First-principles data

Cd2BaP2 (P-3m1), +0.5% biaxial strain parallel to (11-20) / PBE (remark: doubtful) / conduction-band effective mass: 0.09 m₀
MoS2, isolated sheet / PBEsol / conduction-band effective mass: 0.45 m₀
Zn2CdS2Se (P3m1) / mBJ / conduction-band effective mass: 0.24 m₀
SiSe2 (Ibam), -3.6% strain along [001], no Poisson relaxation / PBE+D3 / conduction-band effective mass: 0.71 m₀
WHfO5 (Pmc2_1), at the lattice parameters of TiWO5 / PBE (remark: doubtful) / conduction-band effective mass: 3.65 m₀
K2CuSb (Cmcm), +1% biaxial strain in the (001) plane / PBEsol / conduction-band effective mass: 0.40 m₀
TiHfLaLiO6 (F-43m), at p = 2.5 GPa / r2SCAN / conduction-band effective mass: 0.66 m₀
ramsdellite MnO2, -3% biaxial strain parallel to (001) / PBE (remark: doubtful) / conduction-band effective mass: 2.20 m₀
LiAsP3O10H (C2) / PBEsol / conduction-band effective mass: 0.85 m₀
Zn8Cd2S8TeSe (Pm) / PBEsol / conduction-band effective mass: 0.14 m₀
Ga3InB2N6 (P3m1) / optB88-vdW / conduction-band effective mass: 0.27 m₀
Ag4NaBr5 (C2/m), +0.8% biaxial strain parallel to (001) / PBE / conduction-band effective mass: 0.22 m₀
VNbO5 (Cm), -3.6% biaxial (001) strain at constant perpendicular cell length / PBE / conduction-band effective mass: 1.52 m₀
SnGe5Se2Te4 (Cm), +2% uniaxial strain along [001], other dimensions held / LDA (remark: doubtful: the gap is so narrow that the bands may be inverted) / conduction-band effective mass: 0.19 m₀
InGaSSe (R3m), -3% uniaxial strain along [11-20] / LDA / conduction-band effective mass: 0.13 m₀
otavite (CdCO3) / PBE / conduction-band effective mass: 0.56 m₀
Be3CS (P3m1) / PBE+D3(BJ) (remark: doubtful) / conduction-band effective mass: 0.37 m₀
TaNbO5 (Pmm2), -1% biaxial strain in the (001) plane / PBEsol / conduction-band effective mass: 0.56 m₀
TiZrBa2O6 (Pmm2), +1.5% strain along [001], no Poisson relaxation / LAK (remark: doubtful) / conduction-band effective mass: 0.92 m₀
TaScO4 (I4_1/a), [110]–[001] shear strain: +1.12% / r2SCAN (remark: doubtful: the result may have an error that comes from the set-up or the analysis) / conduction-band effective mass: 1.74 m₀
Al3Sc2InN6 (Amm2) / PBEsol / conduction-band effective mass: 0.44 m₀
GaInSc2O6 (R3), -2% biaxial strain parallel to (11-20) / PBEsol / conduction-band effective mass: 0.46 m₀
MgCdZrGeO6 (R3) / PBE / conduction-band effective mass: 0.36 m₀
SnMg2GeN4 (Pc), -2% strain applied along the [001] axis / PBEsol / conduction-band effective mass: 0.20 m₀
Mo3WTe8 (Imm2) / LAK (remark: doubtful) / conduction-band effective mass: 0.48 m₀
AlInScN3 (Imm2), +1.6% strain applied along the [001] axis / PBEsol / conduction-band effective mass: 0.52 m₀
Al2GaYN4 (P-42m) / PBEsol / conduction-band effective mass: 0.23 m₀
InGaAl4N6 (Cm) / TPSS / conduction-band effective mass: 0.23 m₀
SnSi4Ge5 (I-4m2) / PBE (remark: doubtful: the gap is so narrow that the bands may be inverted) / conduction-band effective mass: 0.23 m₀
GaInO3 (Cm), +3% strain along [010], no Poisson relaxation / PBE+D3 / conduction-band effective mass: 0.15 m₀
Sn3SiO8 (Pmmm), +1% biaxial strain parallel to (010) / r2SCAN+rVV10 / conduction-band effective mass: 0.21 m₀
Zn7S4Se3 (R3m), +1.6% biaxial strain parallel to (0001) / mBJ / conduction-band effective mass: 0.24 m₀